Simulation summary

BaCuSeO6 (space group P312) / GGA-PBEsol / atomic volume 13.6 Å3/atom